{"formula": "L12 ScPt3", "xc": "DFT-LDA", "density of states within about 0.2 eV of the Fermi level [states/eV per atom]": 0.645, "mean Fermi velocity [10⁵ m/s]": 4.083}
{"formula": "In2GaP2As", "sg": "I-4m2", "xc": "PBE+D3(BJ)", "formation energy [eV per atom]": -0.25}
{"formula": "beta-NaN3", "case": "+0.8% biaxial strain in the (0001) plane", "xc": "r2SCAN+rVV10", "theoretical smallest direct gap [eV]": 4.856}
{"formula": "cubic CaZn3O4", "sg": "P-43m, no. 215", "xc": "DFT (PBEsol)", "remark": "without LO-TO splitting", "highest zone-center phonon frequency [cm⁻¹]": 512}